Task: estimate the r²SCAN+rVV10 result for an F atom (bonded to 3 Ru of the surface) of adsorbed atomic F on bare Ru(0001) (coverage 0.99 per nm²).
Answer: length of the shortest bond from fluorine to surface ruthenium 2.22 Å, largest F(adsorbate)–Ru(surface) bond distance 2.26 Å and height above the topmost non-hydrogen atom of the adsorbate-free surface 1.6 Å